Computed values

According to PBEsol on HSE06 geometries, a complex of gallium at the aluminum position and magnesium at the aluminum position (GaAl–MgAl) in sapphire (Al$_{2}$O$_{3}$) (charge +2, spin 3/2, about C1 symmetry, nucleus: Mg with 6 O at 1.89 to 2.22 Å, part of the defect, 3.25 Å from the atom with the most spin) (remark: the isotropic part lacks core polarization) has an isotropic part of the ²⁵Mg hyperfine tensor of -0.12 MHz and a ²⁵Mg axial hyperfine parameter b (A∥ = a + 2b) of -0.06 MHz.
At the hybrid DFT (HSE06) level, a complex of a substitutional arsenic dopant and a substitutional magnesium dopant (AsC–MgC) in C (space group Fd-3m) (charge 0, spin 1/2, about C3v symmetry, nucleus: Mg with 9 C at 1.82 to 2.19 Å and 1 As at 2.19 Å, part of the defect, 2.19 Å from the atom with the most spin) (remark: the isotropic part lacks core polarization) shows an isotropic part of the ²⁵Mg hyperfine tensor of -35.7 MHz and a ²⁵Mg axial hyperfine parameter b (A∥ = a + 2b) of -0.09 MHz.
According to r2SCAN on HSE06 geometries, a complex of carbon at the oxygen position and magnesium at the zirconium position (CO–MgZr) in m-ZrO$_{2}$ (charge -1, spin 1/2, on the O site with 3 Zr at a mean 2.09 Å, about C1 symmetry, nucleus: Mg with 6 O at 2.03 to 2.43 Å and 1 C at 2.50 Å, part of the defect, 2.5 Å from the atom with the most spin) (remark: this charge is never the stable one; the isotropic part lacks core polarization) has an isotropic part of the ²⁵Mg hyperfine tensor of 0.55 MHz and a ²⁵Mg axial hyperfine parameter b (A∥ = a + 2b) of -0.12 MHz.
At the DD-PBE0 on HSE06 geometries level, a complex of carbon at the boron position and magnesium at the boron position (CB–MgB) in zinc blende BN (charge +1, spin 1/2, about Cs symmetry, nucleus: Mg with 4 N at 1.83 to 1.85 Å, part of the defect, 1.85 Å from the atom with the most spin) (remark: the isotropic part lacks core polarization) shows an isotropic part of the ²⁵Mg hyperfine tensor of 7.02 MHz and a ²⁵Mg axial hyperfine parameter b (A∥ = a + 2b) of -3.82 MHz.
At the PBEsol on HSE06 geometries level, lead at the magnesium position (PbMg) in rock salt MgO (charge +1, spin 1/2, about Oh symmetry, nucleus: Mg with 6 O at 2.06 to 2.16 Å, 3.06 Å from the atom with the most spin, mean of 12 alike) (remark: the isotropic part lacks core polarization) shows an isotropic part of the ²⁵Mg hyperfine tensor of 0.54 MHz and a ²⁵Mg axial hyperfine parameter b (A∥ = a + 2b) of -0.07 MHz.